## thermal ALD of CoSi on Co/Si-terminated CoSi(100) from CoCp2, then SiH2I2, doses: 10 Pa for 2 s then 100 Pa for 10 s, with 5 s purges
a mean-field microkinetic model on RPBE//rev-vdW-DF2 (worse than guessing on published processes) results
remark: this model missed its lab check; growth from the precursor alone may be false; the model has no sink for the precursor's carbon, so any that stays limits growth; some by-products' volatility is assumed; no growth of CoSi; that may be false, as this functional puts deposition too far uphill
net areal density of Co atoms added per cycle at 300 °C: 0.038 atoms/nm²
net areal density of Si atoms added per cycle at 300 °C: 0.076 atoms/nm²
net areal density of Co atoms added per cycle at 400 °C: 0.066 atoms/nm²
net areal density of Si atoms added per cycle at 400 °C: 0.13 atoms/nm²

## ABC-type thermal ALD of CoSi2 (A = Co(acac)2, B = SiCl4, C = H2) on the Co,Si-terminated CoSi2(110) surface, doses: 10 Pa for 2 s then 100 Pa for 10 s then 100 Pa for 10 s, with 5 s purges, acac: acetylacetonate
a mean-field microkinetic model on r2SCAN+rVV10//rev-vdW-DF2 (worse than guessing on published processes) results
remark: this model missed its lab check; the model has no sink for the precursor's carbon, so any that stays limits growth; some by-products' volatility is assumed; the precursor may be bound too weakly, as this method favours another spin; saturation is unsure, as dense layers rebuild the surface; no growth of CoSi2, with solid SiO2 favoured; that may be false, as this functional puts deposition too far uphill; not yet steady
net areal density of Co atoms added per cycle at 300 °C: 0.00 atoms/nm²
net areal density of Si atoms added per cycle at 300 °C: 0.0098 atoms/nm²

## thermal ALD of Co on Co(0001) from Co(EtCp)2, then O3, doses: 10 Pa for 2 s then 100 Pa for 10 s, with 5 s purges
a mean-field microkinetic model on r2SCAN+rVV10//rev-vdW-DF2 (worse than guessing on published processes) results
remark: this model missed its lab check; the growth of metal is probably false, as such processes give oxides; the model has no sink for the precursor's carbon, so any that stays limits growth; saturation is unsure, as dense layers rebuild the surface; self-limited growth
net areal density of Co atoms added per cycle at 400 °C: 1.3 atoms/nm²